Mg on Ti's site in amorphous Ti47N33O20, mean over sites / RPBE on r2SCAN geometries (remark: not checked against measurements; a learned potential made the glass; sites were chosen for an easy hop of the host's atom) / energy gained on bringing a Ti vacancy from far away to a neighbouring site: 0.11 eV / vacancy-hop activation energy relative to Ti self-diffusion (migration barrier difference minus binding energy): -0.72 eV
potassium in place of an titanium atom in amorphous Ti42Si8N50, mean over sites / PBEsol on r2SCAN geometries (remark: not checked against measurements; a learned potential made the glass; some hops differ from the host atom's; only 1 site gave a value; sites were chosen for an easy hop of the host's atom) / energy gained on bringing a Ti vacancy from far away to a neighbouring site: 0.55 eV
antimony in place of an titanium atom in amorphous TiSi, mean over sites / r²SCAN (remark: not checked against measurements; a learned potential made the glass; some hops differ from the host atom's; sites were chosen for an easy hop of the host's atom) / energy gained on bringing a Ti vacancy from far away to a neighbouring site: -0.07 eV